r2SCAN+D3(BJ)-ATM gives the neutral oxygen interstitial in tetragonal Ru₆IrAg (space group P4/mmm, No. 123) (32-atom cell) a DOS within ~0.4 eV of E_F of 1.048 states/eV per atom.

HISS gives trigonal TaNb₉C₅ (space group P3m1, No. 156) a DOS within ~0.4 eV of E_F of 0.228 states/eV per atom.

DFT-r2SCAN gives a neutral ruthenium-on-titanium antisite (next to 1 Al, 8 Ru and 5 Ti) in monoclinic Ti₅Ru₈Al₃ (space group P2/m, No. 10) (32-atom cell) a DOS within ~0.4 eV of E_F of 0.480 states/eV per atom.

DFT-HSE06 predicts that orthorhombic Ba₂Pt₅Au₅ (space group Pmmm, No. 47) has a DOS within ~0.4 eV of E_F of 0.310 states/eV per atom.

optB88-vdW gives a neutral Ta vacancy in TaBSe (space group R-3m) (24-atom cell) a DOS within ~0.4 eV of E_F of 0.314 states/eV per atom.

DFT-HSE06 predicts that the neutral oxygen interstitial in hexagonal Ta₄VN₅ (space group P6̄m2, No. 187) (40-atom cell) has a DOS within ~0.4 eV of E_F of 0.049 states/eV per atom.

DFT-PBEsol predicts that the neutral carbon interstitial in orthorhombic AgCu₇ (space group Cmmm, No. 65) (32-atom cell) has a DOS within ~0.4 eV of E_F of 0.305 states/eV per atom.

DFT-r2SCAN gives Fe3ZnC (space group Pm-3m) a DOS within ~0.4 eV of E_F of 0.796 states/eV per atom, a spin polarisation near the Fermi level of -57.71 % and a largest single-site spin moment (m_max) of 2.413 μ_B.

MGGAC gives a substitutional lithium impurity at the nickel site (next to 3 Fe, 6 Ni and 3 Pd) in rhombohedral Fe₂CoPd₃Ni₂ (space group R3m, No. 160) (25% Li) a DOS within ~0.4 eV of E_F of 0.820 states/eV per atom, a spin polarisation near the Fermi level of -62.29 %, a net magnetic moment of the simulation cell (spin only) of 19.45 μ_B and a largest single-site spin moment (m_max) of 3.132 μ_B.

LAK gives a substitutional titanium impurity at the vanadium site (site 2 of 2) in tetragonal V₃Mo₅ (space group P4/mmm, No. 123) (16.7% Ti) a DOS within ~0.4 eV of E_F of 0.682 states/eV per atom.

DFT-PBEsol predicts that B substituting for C in Ni6Zn2C (space group P4/mmm) (1 in 4) has a DOS within ~0.4 eV of E_F of 0.696 states/eV per atom.

OFR2 predicts that tetragonal Au₁₂AgZn₃ (space group P4/mmm, No. 123) has a DOS within ~0.4 eV of E_F of 0.294 states/eV per atom.

DFT-r2SCAN predicts that hcp Fe (space group P63/mmc) has a DOS within ~0.4 eV of E_F of 1.220 states/eV per atom.

v2-sregTM predicts that 1T-PtSe2 (space group P-3m1) has a DOS within ~0.4 eV of E_F of 0.237 states/eV per atom.

DFT-HSE06 predicts that a substitutional selenium impurity at the tellurium site in hexagonal Sc₃As₂Te (space group P6₃/mmc, No. 194) (1 in 8) has a DOS within ~0.4 eV of E_F of 0.240 states/eV per atom.

SCAN+rVV10 predicts that a neutral germanium vacancy defect (next to 3 Hf and 6 Ti) in trigonal HfTiGe (space group P31m, No. 157) (27-atom cell) has a DOS within ~0.4 eV of E_F of 0.676 states/eV per atom.